{"formula": "orthorhombic VFe14Al(112) surface", "sg": "Cmmm", "xc": "r2SCAN", "surface formation energy [J/m²]": 2.64}
{"formula": "tetragonal Li4BaPd2(701) surface", "sg": "P4_2/mnm", "xc": "r2SCAN", "surface formation energy [J/m²]": 0.65}
{"formula": "rhombohedral MoTe2", "sg": "R3m", "xc": "phonons at Γ and the response to a field (r²SCAN+rVV10)", "static relative permittivity supplied to AMSET": 16.6, "effective energy of the polar optical phonons [meV]": 32}
{"formula": "Cu3TiO4", "sg": "P2/m", "xc": "HSE06", "remark": "with a line 70% as strong at 421 cm⁻¹", "frequency of the highest-intensity Raman-active mode at the HSE06 level [cm^-1]": 802}
{"formula": "tetragonal AgCu2NbSe4(101) surface", "sg": "P-42m", "xc": "r2SCAN", "surface formation energy [J/m²]": 0.53}
{"formula": "Cu2MoO4", "sg": "I41/amd", "xc": "r²SCAN+U", "crystallographic density Dx [g cm⁻³]": 4.63, "energy above the lowest-energy combination of other phases [meV per atom]": 56}
{"formula": "anatase TiO2", "sg": "I4_1/amd", "xc": "r2SCAN", "crystallographic density Dx [g cm⁻³]": 3.88, "energy above the lowest-energy combination of other phases [meV per atom]": -151, "cohesion energy [eV atom⁻¹]": 6.78, "expt.": "density = 3.9 g/cm³ (anatase, theoretical density), cohesive energy = 6.5625 eV per atom (anatase, 0 K)"}
{"formula": "tetragonal Al2WO6", "sg": "P4_2/mnm", "xc": "HSE06", "BTE-calculated a-axis lattice thermal conductivity κL at room temperature at the HSE06 level [W/mK]": 13.56, "b-axis lattice thermal conductivity at room temperature (HSE06, phonon BTE) [W/mK]": 13.56, "HSE06 κph(300 K) along the crystallographic c axis from the Peierls–Boltzmann equation [W/mK]": 11.19, "MFP below which phonons contribute 50% of κ_lat at room temperature (HSE06, BTE) [nm]": 55.8, "HSE06-BTE average κ_lat at room temperature with no isotope scattering [W/mK]": 12.86, "τ_4ph⁻¹/τ_tot⁻¹ for heat-carrying phonons at room temperature (HSE06, Boltzmann equation) [%]": 3.4}